SevenNet-l3i5 (machine-learned potential) predicts that F7 Ga1 Rb1 Sc1 (#38) has a highest zone-centre vibration of the computed cell of 532.8 cm⁻¹.

MACE-MPA-0 (machine-learned potential) gives Ca1 In8 La2 Y1 (#160) a highest zone-centre vibration of the computed cell of 180.2 cm⁻¹ and an energy of mixing from CaY3In8 and CaLa3In8 in the R3m structure of 2.849 meV/atom.

MACE-MPA-0 (machine-learned potential) gives ordered K1.75Li0.25O (#215) a highest zone-centre vibration of the computed cell of 297.2 cm⁻¹.

DFT-PBEsol gives Mg3 Si1 Te1 (#221) a highest zone-centre vibration of the computed cell of 469.9 cm⁻¹.

SevenNet-0 (machine-learned potential) predicts that K3P (P63/mmc) has a highest zone-centre vibration of the computed cell of 144.4 cm⁻¹.

DFT-PBEsol predicts that spinel SnGe2N4 has a highest zone-centre vibration of the computed cell of 820.2 cm⁻¹, an energy of mixing from Ge3N4 and Sn3N4 in the Fd-3m structure of 24.02 meV/atom, a Poisson's ratio (Hill average) of 0.254, a Vickers hardness (empirical estimate) of 18.66 GPa, a longitudinal speed of sound in a polycrystal of 7.379 km/s and a transverse speed of sound in a polycrystal of 4.239 km/s.

MACE-MPA-0 (machine-learned potential) predicts that Ba4 O3 S1 (#215) has a highest zone-centre vibration of the computed cell of 341.2 cm⁻¹ and an energy of mixing from BaO and BaS in the F-43m structure of 46.95 meV/atom.

N12 gives As1 Au2 Cs1 (#63) a highest zone-centre vibration of the computed cell of 259.0 cm⁻¹.

SevenNet-0 (machine-learned potential) predicts that Mn1 O4 Sb1 (#13) has a highest zone-centre vibration of the computed cell of 623.4 cm⁻¹.

PET-OMat-S (machine-learned potential) gives ordered LaAl2Sn1.5Si0.5 (#38) (remark: doubtful: it relaxed to a cell whose proportions differ from the given one's by over 8%) a highest zone-centre vibration of the computed cell of 324.1 cm⁻¹ and an energy of mixing from LaAl2Si2 and LaAl2Sn2 in the I4/mmm structure of 18.62 meV/atom.

MACE-MPA-0 (machine-learned potential) predicts that Ca2Co3O5 (Cmmm) has a highest zone-centre vibration of the computed cell of 449.7 cm⁻¹.

EAM (force field) gives Ti4CoNi3 (Amm2) a highest zone-centre vibration of the computed cell of 328.1 cm⁻¹.